Computed values

With r2SCAN meta-GGA, we obtain for Sc2WIr5B2 in P4/mbm a ⟨V_Bader⟩(Sc) of 9.4 Å3, a ⟨V_Bader⟩(W) of 13.6 Å3, a ⟨V_Bader⟩(Ir) of 18.3 Å3 and a ⟨V_Bader⟩(B) of 7.2 Å3.